Simulation summary

rock-salt tin monophosphide (Fm-3m, no. 225), r²SCAN geometry by r2SCAN meta-GGA => ballistic conductance per unit area across the (001) plane 0.727 ×10¹⁵ S/m², ballistic conductance per unit area across the (110) plane 0.831 ×10¹⁵ S/m², ballistic conductance per unit area across the (111) plane 0.875 ×10¹⁵ S/m²
Ga2O3 in the amorphous phase, Ga atom (bonded to 4 O; 3.60 Å from the defect) at interstitial H (charge -1; as H on metal; nearest metals Ga at 1.5 Å, Ga at 3.0 Å, Ga at 3.1 Å, Ga at 3.1 Å and Ga at 3.2 Å) by r2SCAN meta-GGA (remark: not checked against measurements; a learned potential made the glass; usually not the lowest form at this charge; without the cell's charged background, about 0.2 eV higher per unit of positive charge; with the core hole its sign may differ) => initial-state ΔBE(Ga 1s) vs. the Ga mean in the defect-free film -0.02 eV, initial-state gallium 1s core-electron binding energy minus that of the same atom without the defect -0.28 eV